Calculated properties

## SrPaNb2O8 (I-4)
DFT-r2SCAN results
me* (∥ ab): 11 m₀
me*[001]: 15 m₀

## SrPt2SnGe (P4/nmm, No. 129)
DFT-HSE06 results
calculated bandgap: 0.00 eV

## Rb2BiCo3F12 (C2/m)
DFT-HSE06 results
calculated minimum vertical gap between the valence and conduction bands: 2.11 eV
calculated band-gap energy (incl. SOC): 1.39 eV

## SrHF (P4/nmm, No. 129)
DFT-r2SCAN results
average volume per atom: 16.4 A^3/atom

## La3Pd2Au9 (Immm, No. 71)
DFT-r2SCAN results
intraband plasma frequency: 3.33 eV
Fermi-surface rms average of vF: 5.28 ×10⁵ m/s
resistivity–mean free path product (ρλ): 25.2 ×10⁻¹⁶ Ω m²
minimum plasma frequency: 2.58 eV
maximum Drude plasma frequency: 4.24 eV
best-axis ρλ: 15.8 ×10⁻¹⁶ Ω m²

## Ca2InSn (P4/mmm, No. 123)
DFT-r2SCAN results
bare Drude plasma energy: 5.99 eV
lowest bare plasma energy over all polarisations: 5.68 eV
lowest-energy plasmon: 11.65 eV
−Re(ε)/Im(ε) at a wavelength of 633 nm: 1.1
total solar absorptance of an opaque surface: 30 %
daylight transmission at 10 nm thickness: 43 %

## NaAlP2S6 (Fdd2, No. 43)
DFT-r2SCAN results
∂Eg/∂p: -2.6 meV/GPa
calculated slope of Eg versus the natural logarithm of volume: 0.05 eV
calculated V(∂Eg^dir/∂V): -0.76 eV
B: 19.3 GPa

## Mg7Rh2Sn2 (Immm, No. 71)
DFT-r2SCAN results
average volume per atom: 19.5 A^3/atom

## orthorhombic NaClO4 (Cmcm, No. 63)
DFT-r2SCAN results
energy above hull (E_hull): 66 meV/atom
crystal binding energy relative to isolated atoms: 2.94 eV atom⁻¹
ρ_calc: 2.57 g/cm3
experiment: cohesive energy 2.818 eV per atom, density 2.5 g/cm³ (orthorhombic, single crystal)

## K2PbNpSe4 (P2/m, No. 10)
r2SCAN+rVV10 results
formation enthalpy: -1.40 eV atom⁻¹

## Sc2MoRu3 (Cmmm, No. 65)
DFT-r2SCAN results
mean Bader atomic volume of scandium: 9.7 Å³
mean Bader atomic volume of molybdenum: 14.4 Å³
mean Bader atomic volume of ruthenium: 20.2 Å³

## CsPbRhF6 (Imma, No. 74)
DFT-r2SCAN results
minimum rhodium–fluorine bond distance d_min: 1.98 Å
minimum lead–fluorine bond distance d_min: 2.40 Å
minimum cesium–fluorine bond distance d_min: 3.02 Å